HSE03 predicts that K4ZnAsP (R3m) (remark: doubtful: it includes the strain energy of another functional's geometry) has an alloy formation enthalpy from the R-3m parent compounds K4ZnP2 and K4ZnAs2 of 0.916 meV per atom.

mBEEF gives the neutral V_{Au} defect in Au1 N3 Zr4 (P63/mmc) (48-atom simulation cell) an electronic density of states near the Fermi level (within about 0.4 eV) of 0.414 states/eV per atom.

PBEsol predicts that Hf3 In1 Rh4 (C2/m) has an electronic density of states near the Fermi level (within about 0.4 eV) of 0.698 states/eV per atom.

mBEEF predicts that N1 Ni1 Si1 Y1 (P4/nmm) has a calculated energy gap of 0.0 eV.

PBEsol gives the (100) surface plane of Rh2 Sn1 Y1 (I4/mmm) (film thickness 11.1 Å) a work function φ of 3.7 eV.

LDA predicts that the (100) surface of HfCuSi2 (P4/nmm) (7.3 Å film) has a work function φ of 4.6 eV.

r²SCAN+D3(BJ) predicts that the (100) surface plane of Br5 Cs2 Mo1 O1 (I4mm) (film thickness 7.5 Å) has an E_vac − E_CBM of 4.4 eV.

PBEsol predicts that the neutral V_{Cl} defect in Ag1 Cl2 Li1 (I-42d) (supercell size: 32 atoms, reference: pure elements) has a defect formation enthalpy ΔHf of 3.3 eV.

r2SCAN predicts that the neutral V_{O} defect (site 3 of 3) in Ba1 O5 Si1 Zr1 (C2/c) (32-atom simulation cell) has an average outward breathing displacement of the defect's nearest neighbours of -0.093 Å and a largest displacement magnitude among host-lattice atoms of 0.342 Å.

TM gives the neutral V_{Y} defect in Ca1 La9 Y2 (P4/mmm) (supercell size: 24 atoms, reference: pure elements) (remark: doubtful: it includes the strain energy of another functional's geometry) a defect formation enthalpy ΔHf of 1.9 eV.

PBEsol predicts that the (100) surface plane of Al1 Cu2 Zr5 (I4/mmm) (film thickness 10.7 Å) has an electronic density of states near the Fermi level (within about 0.2 eV) of 1.053 states/eV per atom.

PBEsol gives the (101) surface plane of Cl6 Po1 Rb2 (I4/m) (film thickness 17.9 Å) an E_vac − E_CBM of 3.4 eV.